First-principles data

formula & symmetry & case & method & remark & result \\
\hline
adsorbed CH3CH2OH on Me-amd-precovered (2.5 nm⁻²) Rh(111) & - & 1.57 nm² cell, Me-amd: N,N'-dimethylacetamidinate & RPBE//rev-vdW-DF2 & the same calculation in rev-vdW-DF2 missed its lab check on clean surfaces & adsorption energy, with more negative values meaning stronger binding 0.32 eV \\
clean InAs(001)-β2(2×4) & - & reaction CBr4(g) → CBr3* + Br* (dissociative adsorption; CBr3 goes to the As atom and Br to the In atom) at a threefold atom at the trench's edge and the dimer atom that it bears (bare In and bare As), in-plane supercell area 2.96 nm² & HSE06-D3(BJ)//r2SCAN+rVV10 & not checked against measurements & precursor-state adsorption energy before reaction (negative = bound) -1.02 eV; overall reaction energy, from the separated reactants to the product -2.82 eV \\
α-Al2O3 & - & defect pair of a substitutional germanium impurity at the aluminum site and a substitutional carbon impurity at the oxygen site (Ge_Al–C_O), charge 0, spin 1/2, about C1 symmetry, nucleus: Ge with 1 C at 1.83 Å and 5 O at 1.88 to 2.09 Å, part of the defect, 1.83 Å from the atom with the most spin & HSE06 & the isotropic part lacks core polarization & germanium-73 hyperfine tensor eigenvalue closest to zero 25.0 MHz; germanium-73 hyperfine tensor eigenvalue with the middle absolute value 28.1 MHz; ⁷³Ge principal hyperfine coupling constant (largest in magnitude) 28.5 MHz \\
amorphous multicomponent oxide with In, Ga and Zn cations in a mole ratio of 1:3:2 & - & O atom (bonded to 1 In, 1 Ga and 2 Zn; 3.44 Å from the defect) at an O vacancy (charge 0; the missing O was bonded to 1 In and 2 Zn; nearest metals Zn at 1.8 Å, In at 1.8 Å, Zn at 1.8 Å, In at 3.4 Å and In at 3.4 Å) & LAK on r2SCAN geometries & such values missed their lab check; a learned potential made the glass & ¹⁷O quadrupole coupling constant (C_Q) 2.40 MHz \\
Ga dangling bond (backed by three N) with Si in place of the Ga near the interface of SiO2 on GaN(1-100) & - & located in GaN, interface 1 at a distance of 0.6 Å & HISS & one site in one model; shallow levels aren't counted & q(E_F = E_VBM), GaN 2 e; thermodynamically stable charge state at E_F = E_CBM in GaN 0.00 e \\
amorphous InGaO_x (In/Ga = 2/1) & - & O atom (bonded to 2 In and 1 Ga; 3.74 Å from the defect) at interstitial H (charge +1; as a hydroxyl; nearest metals In at 2.5 Å, In at 2.6 Å, In at 2.8 Å, Ga at 2.8 Å and In at 3.1 Å) & r²SCAN & such values missed their lab check; a learned potential made the glass & ¹⁷O quadrupole coupling constant (C_Q) 5.12 MHz; η_Q 0.60 \\
amorphous GaZnO_x (Ga/Zn = 2/1) & - & O atom (bonded to 2 Ga and 2 Zn; to 1 Ga and 2 Zn without the defect; 3.30 Å from the defect) at an O vacancy (charge 0; the missing O was bonded to 3 Ga; nearest metals Ga at 1.3 Å, Ga at 1.8 Å, Ga at 2.9 Å, Zn at 3.4 Å and Ga at 3.5 Å) & HSE06 on r2SCAN geometries & such values missed their lab check; a learned potential made the glass; includes a lasting rearrangement of the glass; the sign means little, as η is near 1 & ¹⁷O quadrupole coupling constant (C_Q) 1.71 MHz \\
4H-SiC & - & defect pair of a silicon antisite on the carbon site and a substitutional phosphorus impurity at the carbon site (Si_C–P_C), 4H, q = +1, C site with 4 Si at 1.88–1.90 Å and C site with 4 Si at 1.89 Å & r²SCAN & such values missed their lab check & C 1s binding-energy shift from the defect-free crystal in the initial-state approximation (average of 2 atoms 3.5 Å from the defect center) 0.51 eV; initial-state C 1s core-level binding energy shift relative to the pristine crystal for an atom 3.9 Å from the defect center 0.52 eV; C 1s binding-energy shift from the defect-free crystal in the initial-state approximation (average of 2 atoms 4.1 Å from the defect center) 0.46 eV; C 1s binding-energy shift from the defect-free crystal in the initial-state approximation (average of 2 atoms 4.5 Å from the defect center) 0.41 eV \\
α-quartz GeO2 & P3_121, No. 152 & diffusion of interstitial cobalt, path: the lowest for long-range travel along one line, charge +2 & PBEsol & a rival form or path lies close; not checked against measurements & ΔV_m (> 0 if the migration barrier rises under compression) -2.6 Å³ \\
bare α-quartz SiO2(0001), closed by siloxane bridges & - & reaction HfCl4 → HfCl3* + Cl* (dissociative adsorption), 1.44 nm² cell & ωB97M-V//r2SCAN+rVV10 & r2SCAN+rVV10 missed its lab check on barriers; a lower path may exist; another bond may react more easily; may be largely strain; the saddle may be that of another motion & activation energy of the reverse reaction 0.52 eV \\
amorphous InGaO_x (In/Ga = 1/2) & - & O atom (bonded to 1 In and 2 Ga; 2.34 Å from the defect) at an O vacancy holding two H (charge +2; as one H on metal and a hydroxyl; the missing O was bonded to 1 In and 2 Ga; nearest metals Ga at 1.9 Å, In at 2.2 Å, Ga at 2.5 Å, Ga at 2.8 Å and Ga at 3.6 Å) & r²SCAN & not checked against measurements; a learned potential made the glass; without the cell's charged background, about 0.2 eV higher per unit of positive charge; with the core hole its sign may differ & O 1s XPS binding energy shift (initial-state approximation) referenced to the mean of all O sites in the defect-free film 0.09 eV; initial-state chemical shift of the O 1s XPS binding energy from the same atom's defect-free value 0.64 eV \\
anatase TiO2 (I41/amd) doped with H on 3.12% of the O sites (1.8×10²¹ cm⁻³) & - & periodic neutral impurities, r2SCAN lattice of the undoped host, spin-orbit coupling neglected & TASK on r2SCAN geometries & not checked against measurements & dopant scattering strength for electrons 0.12 eV from the band edge at scattering vector 0.66 Å⁻¹, as rms matrix element times cell volume 10 eV Å³ \\
beta-Ga2O3 & - & defect pair of a gallium vacancy and a substitutional nitrogen impurity at the oxygen site (V_Ga–N_O), with the Ga site 4-coordinated by O (⟨d⟩ = 1.84 Å) and the O site 3-coordinated by Ga (⟨d⟩ = 1.87 Å), net spin moment 0 μ_B at q = +2, 1 μ_B at q = +1 & HISS & one charge is never the lowest (negative U); the same atoms are lower as another defect; it has rearranged away from the named sites & total mass-weighted distortion ΔQ (+2/+1) 2.90 amu^½ Å; largest atomic displacement between the +2 and +1 charge states 0.19 Å \\
amorphous InGaO_x (In/Ga = 1/5) & - & O atom (bonded to 4 Ga; to 3 Ga without the defect; 2.89 Å from the defect) at an O vacancy holding one H (charge -1; as H on metal; the missing O was bonded to 1 In and 2 Ga; nearest metals Ga at 1.7 Å, In at 1.9 Å, Ga at 2.1 Å, Ga at 3.1 Å and Ga at 3.6 Å) & HSE06 on r2SCAN geometries & such values missed their lab check; a learned potential made the glass; metals trap two of the electrons, and in HSE06 such forms are almost never as stable as charge +1 & ¹⁷O quadrupole coupling constant (C_Q) -2.86 MHz \\
pre-reaction complex of the gas-phase protolysis Sc(OH)2Br + H2O → Sc(OH)3 + HBr & - & in the singlet electronic state & ωB97X-D3(BJ) & - & H–Br distance (bond formed in the reaction) 2.80 Å; Mayer bond order of the new H–Br bond made by the reaction 0.04 \\
BP & F-43m, No. 216 & substitutional Ge on the P site at the P-core 30° Shockley partial, Burgers vector 1/6⟨112⟩, line along ⟨110⟩, glide plane (111), core structure: glide set, with its core atoms paired along the line, one defect per 12.8 Å of line & r²SCAN & - & d_NN(Ge) at the dislocation core, q = -1 1.99 Å; Löwdin charge on Ge at the dislocation core in charge state -1 0.44 e; lowest-energy site to core center distance (q = -1) 0.9 Å; ΔV/V (Voronoi) of its most favorable site in the clean core (q = -1) 9.4 % \\
amorphous In-Ga oxide (In:Ga = 1:1) & - & In atom (with a share of the trapped electrons; neighbours O at 2.09, 2.13, 2.16 and 2.33 Å; nearest metal In at 3.02 Å; 4.16 Å from the defect) at interstitial H (charge -1; as a hydroxyl; nearest metals Ga at 2.3 Å, In at 2.6 Å, In at 2.7 Å, Ga at 2.7 Å and Ga at 2.7 Å) & r²SCAN & such values missed their lab check, which had only other elements; a learned potential made the glass; metals trap two of the electrons, and in HSE06 such forms are almost never as stable as charge +1; includes a lasting rearrangement of the glass; the sign means little, as η is near 1 & nuclear quadrupole interaction constant C_Q(¹¹⁵In) 198 MHz; η_Q 0.95 \\
near-interface V_In in a pseudomorphic In0.5Ga0.5As/InP(001) heterostructure & - & 3.7 Å into the InP from interface 1, site bonded to 4 P & HISS & one site in one model; the defect moves or rebonds away from this site; the same calculation in HSE06 missed its lab check & ε(+1/-3) − E_VBM, In0.5Ga0.5As 0.73 eV \\
amorphous hydrogenated silicon with 10 at.% hydrogen content (simulated as H12Si108) & - & reaction Si-Si + CH3OH → Si-OCH3 + H-Si of one molecule with one Si-Si bond, averaged over 3 representative bonds & r2SCAN on r2SCAN+rVV10 geometries & barely checked against measurements; a learned potential made the glass; probably about 0.2 eV too low, to judge by coupled cluster on molecules; many such bonds gave no path; at some sites the attacked bond doesn't fully break; at some sites a higher saddle may lie on the way & E_a (from the molecule's lowest state next to the bond) 2.59 eV \\
pristine Ta(110) & - & surface Ta atom (bonded to 10 Ta, and to 2 Cl of the adsorbate; 0.1 Å above the adsorbate-free surface's top heavy atom) beside the adsorbed product of the step HfCl4 → HfCl3* + Cl*, θ = 0.81 nm⁻² & PBEsol ΔSCF on r2SCAN+rVV10 geometries & its lab check passed, but had no case like this; the product may have lower forms & binding energy of the Ta 4f7/2 photoemission line (zero at the Fermi level, calibrated using one measured line) 22.26 eV; Ta 4f7/2 core-level shift with respect to the substrate line 0.70 eV \\
InGaZnO4 (amorphous, surface OH: 6.9 nm⁻²) & - & band of the bend of OH bonded to Ga (the higher in wavenumber of 2 such; one mode per cell) at the reacting site before the step O-H* + SiMe3(NMe2) → O-SiMe3* + HNMe2, 1.2 nm² per periodic cell & PBEsol & such values missed their lab check in r2SCAN+rVV10; one small patch, and a learned potential made the glass & band position (harmonic approximation) 1018 cm-1 \\
amorphous In-Ga-Zn oxide (In:Ga:Zn = 2:1:3) & - & H atom (of a hydroxyl; nearest O at 1.001 and 1.61 Å; its O has Zn at 1.99 Å (which has 4 O), Zn at 2.02 Å (4 O), Zn at 2.02 Å (3 O)) at interstitial H (charge -1; as a hydroxyl; nearest metals Zn at 2.1 Å, Zn at 2.3 Å, Zn at 2.4 Å, In at 2.5 Å and In at 2.7 Å) & LAK on r2SCAN geometries & such values missed their lab check, which had only other elements; a learned potential made the glass; the structure isn't a minimum in HSE06; metals trap two of the electrons, and in HSE06 such forms are almost never as stable as charge +1; includes a lasting rearrangement of the glass & C_Q(²H) 0.183 MHz; η_Q 0.04 \\
regular Si–O bond in the interfacial region of Si4O5N2 on Si(001) & - & 1.3 Å into the Si from interface 2, total charge 0, reaction: Si-O + H2 → Si-H + H-O & HISS & one path at one site in one model; not checked against measurements & activation energy of the forward reaction 1.33 eV; reverse reaction barrier 1.30 eV; energy of reaction (final minus initial state) 0.04 eV \\
Hf_B defect in a freestanding h-BN monolayer & - & - & rev-vdW-DF2 & depends on the cell's size; not checked against measurements & neutral formation energy E_f⁰ (hcp Hf, α-B references) 4.00 eV \\